Calculated properties

Q: What does HSE06 ΔSCF on r2SCAN+rVV10 geometries give for a C atom (in C7H12HfNS; bonded to H, 2 C and Hf; one of 5 alike) of the adsorbed product of the step O-Hf(C5H5)(NMe2)2* + H2S → O-Hf(C5H5)(NMe2)(SH)* + HNMe2 (earlier: HfCp(NMe2)3 binds at O-H and loses NMe2 as HNMe2) on silanol-terminated SiO2 (α-cristobalite, (101) face) with 4.9 single ≡Si–OH sites per nm² (adsorbate coverage of 0.61 per nm²) (remark: its lab check passed, but had no case like this; the product may have lower forms)?
A: The C 1s XPS binding energy referred to the vacuum level of the surface before adsorption and calibrated to a single measured peak is 290.47 eV.